DFT results

When VNb2TaO8 [Pm] is calculated with DFT-PBEsol, the net magnetization is 0.22 μB per atom. We ran DFT-HSE06 on Ba2Mn2Sb2O [P6_3/mmc] and found that its maximum spin magnetic moment on a single atom is 4.420 Bohr magnetons. We ran optB88-vdW on silver indium selenide [R-3m] (+0.8% uniaxial strain along [1-100]) and found that its electronic density of states near the Fermi level (within about 0.2 eV) is 0.379 states/eV per atom, its mean magnitude of the group velocity on the Fermi surface is 4.164 10⁵ m/s, its E_strain is 0.250 meV/atom and its uniaxial stress σ (positive in tension) is 0.530 GPa. We ran GLLB-SC on Sr2SeSO2 [Cc] and found that its computed bandgap energy is 2.55 eV.